[r²SCAN+rVV10] LaBi5 (space group Cmmm): absorption cross section per particle volume (C_abs/V) for a small sphere immersed in water, 400 to 700 nm = 11 μm²/μm³, absorption cross section per particle volume (C_abs/V) for a small sphere immersed in water, 700 to 1350 nm = 2.8 μm²/μm³
[r²SCAN] hexagonal As1 C2 Hf4 Si1 (space group P-6m2, no. 187): absorption cross section per particle volume (C_abs/V) for a small sphere immersed in water, 400 to 700 nm = 14 μm²/μm³, absorption cross section per particle volume (C_abs/V) for a small sphere immersed in water, 700 to 1350 nm = 5.4 μm²/μm³
[r²SCAN] tetragonal Eu1 Ge1 Ru1 (space group P4/nmm, no. 129): absorption cross section per particle volume (C_abs/V) for a small sphere immersed in water, 400 to 700 nm = 17 μm²/μm³, absorption cross section per particle volume (C_abs/V) for a small sphere immersed in water, 700 to 1350 nm = 5.0 μm²/μm³
[r²SCAN] orthorhombic Ag1 Ca6 Zn5 (space group Cmmm, no. 65): absorption cross section per particle volume (C_abs/V) for a small sphere immersed in water, 400 to 700 nm = 36 μm²/μm³, absorption cross section per particle volume (C_abs/V) for a small sphere immersed in water, 700 to 1350 nm = 4.8 μm²/μm³
[r²SCAN] cubic cerium dialuminide (space group Fd-3m, no. 227): absorption cross section per particle volume (C_abs/V) for a small sphere immersed in water, 400 to 700 nm = 14 μm²/μm³, absorption cross section per particle volume (C_abs/V) for a small sphere immersed in water, 700 to 1350 nm = 4.7 μm²/μm³
[r²SCAN] orthorhombic As1 Ge3 V12 (space group Pmmm, no. 47): absorption cross section per particle volume (C_abs/V) for a small sphere immersed in water, 400 to 700 nm = 10 μm²/μm³, absorption cross section per particle volume (C_abs/V) for a small sphere immersed in water, 700 to 1350 nm = 3.3 μm²/μm³
[r²SCAN] tetragonal Ag1 Co1 Zr2 (space group P4/mmm, no. 123): absorption cross section per particle volume (C_abs/V) for a small sphere immersed in water, 400 to 700 nm = 18 μm²/μm³, absorption cross section per particle volume (C_abs/V) for a small sphere immersed in water, 700 to 1350 nm = 6.2 μm²/μm³
[r²SCAN] tetragonal Ca2 Ir3 Ni1 Si4 (space group P-4m2, no. 115): absorption cross section per particle volume (C_abs/V) for a small sphere immersed in water, 400 to 700 nm = 23 μm²/μm³, absorption cross section per particle volume (C_abs/V) for a small sphere immersed in water, 700 to 1350 nm = 4.3 μm²/μm³
[r²SCAN] trigonal C1 Ga2 Hf4 N1 (space group P-3m1, no. 164): absorption cross section per particle volume (C_abs/V) for a small sphere immersed in water, 400 to 700 nm = 14 μm²/μm³, absorption cross section per particle volume (C_abs/V) for a small sphere immersed in water, 700 to 1350 nm = 5.4 μm²/μm³
[r²SCAN] Ni5SnSb (space group P4/mmm): absorption cross section per particle volume (C_abs/V) for a small sphere immersed in water, 400 to 700 nm = 23 μm²/μm³, absorption cross section per particle volume (C_abs/V) for a small sphere immersed in water, 700 to 1350 nm = 3.8 μm²/μm³
[r²SCAN] orthorhombic dicopper oxide (space group Imma, no. 74): absorption cross section per particle volume (C_abs/V) for a small sphere immersed in water, 400 to 700 nm = 9.2 μm²/μm³, absorption cross section per particle volume (C_abs/V) for a small sphere immersed in water, 700 to 1350 nm = 2.6 μm²/μm³
[r²SCAN] cubic Mn2 Ni1 Se4 (space group Fd-3m, no. 227): absorption cross section per particle volume (C_abs/V) for a small sphere immersed in water, 400 to 700 nm = 18 μm²/μm³, absorption cross section per particle volume (C_abs/V) for a small sphere immersed in water, 700 to 1350 nm = 12 μm²/μm³
[r²SCAN] orthorhombic Ag3 Ga8 In3 (space group Immm, no. 71): absorption cross section per particle volume (C_abs/V) for a small sphere immersed in water, 400 to 700 nm = 6.2 μm²/μm³, absorption cross section per particle volume (C_abs/V) for a small sphere immersed in water, 700 to 1350 nm = 1.7 μm²/μm³
[r²SCAN] HfTiCuAu (space group P4mm): absorption cross section per particle volume (C_abs/V) for a small sphere immersed in water, 400 to 700 nm = 12 μm²/μm³, absorption cross section per particle volume (C_abs/V) for a small sphere immersed in water, 700 to 1350 nm = 4.1 μm²/μm³
[r²SCAN] orthorhombic Ir4 Sn4 Y3 (space group Immm, no. 71): absorption cross section per particle volume (C_abs/V) for a small sphere immersed in water, 400 to 700 nm = 17 μm²/μm³, absorption cross section per particle volume (C_abs/V) for a small sphere immersed in water, 700 to 1350 nm = 7.3 μm²/μm³
[r²SCAN] tetragonal Ba2 In1 Sn3 Zn4 (space group P-4m2, no. 115): absorption cross section per particle volume (C_abs/V) for a small sphere immersed in water, 400 to 700 nm = 11 μm²/μm³, absorption cross section per particle volume (C_abs/V) for a small sphere immersed in water, 700 to 1350 nm = 6.5 μm²/μm³
[r²SCAN] orthorhombic Ba1 Pd1 Si3 Sr1 (space group Fmmm, no. 69): absorption cross section per particle volume (C_abs/V) for a small sphere immersed in water, 400 to 700 nm = 14 μm²/μm³, absorption cross section per particle volume (C_abs/V) for a small sphere immersed in water, 700 to 1350 nm = 8.1 μm²/μm³
[r²SCAN] monoclinic B4 La2 Ni5 (space group C2/m, no. 12): absorption cross section per particle volume (C_abs/V) for a small sphere immersed in water, 400 to 700 nm = 16 μm²/μm³, absorption cross section per particle volume (C_abs/V) for a small sphere immersed in water, 700 to 1350 nm = 5.1 μm²/μm³
[r²SCAN] CaMg8Ga4 (space group I4/mmm): absorption cross section per particle volume (C_abs/V) for a small sphere immersed in water, 400 to 700 nm = 9.6 μm²/μm³, absorption cross section per particle volume (C_abs/V) for a small sphere immersed in water, 700 to 1350 nm = 2.2 μm²/μm³
[r²SCAN] B2 NiGa (space group Pm-3m): absorption cross section per particle volume (C_abs/V) for a small sphere immersed in water, 400 to 700 nm = 22 μm²/μm³, absorption cross section per particle volume (C_abs/V) for a small sphere immersed in water, 700 to 1350 nm = 10 μm²/μm³
[r²SCAN] La2IrGe3 (space group Pmm2): absorption cross section per particle volume (C_abs/V) for a small sphere immersed in water, 400 to 700 nm = 15 μm²/μm³, absorption cross section per particle volume (C_abs/V) for a small sphere immersed in water, 700 to 1350 nm = 4.9 μm²/μm³
[r²SCAN] tetragonal Ag1 Ga4 Ge3 Sr2 (space group P-4m2, no. 115): absorption cross section per particle volume (C_abs/V) for a small sphere immersed in water, 400 to 700 nm = 13 μm²/μm³, absorption cross section per particle volume (C_abs/V) for a small sphere immersed in water, 700 to 1350 nm = 4.3 μm²/μm³
[r²SCAN] orthorhombic Ca1 La1 Zn10 (space group Pmmm, no. 47): absorption cross section per particle volume (C_abs/V) for a small sphere immersed in water, 400 to 700 nm = 13 μm²/μm³, absorption cross section per particle volume (C_abs/V) for a small sphere immersed in water, 700 to 1350 nm = 4.9 μm²/μm³
[r²SCAN] monoclinic Ir2 Sc1 Y2 (space group C2/m, no. 12): absorption cross section per particle volume (C_abs/V) for a small sphere immersed in water, 400 to 700 nm = 14 μm²/μm³, absorption cross section per particle volume (C_abs/V) for a small sphere immersed in water, 700 to 1350 nm = 5.1 μm²/μm³